Calculated properties

We ran GW (G0W0 from PBE) on rock-salt CaS ((111) biaxial strain, ε = -1.6%) and found that its calculated smallest direct gap is 4.876 eV. As measured, unstrained CaS (NaCl structure, Fm-3m) has a smallest direct gap of 5.34 eV (2 K, at X).